Formula & Symmetry & Theory & Mean on site force constant (Mg) [N/m] & Mean on site force constant (Si) [N/m] & Mean on site force constant (As) [N/m] & Mean on site force constant (P) [N/m] \\
\hline
As1 Mg1 P1 Si1 & No. 9 & r²SCAN & 96 & 225 & 168 & 185 \\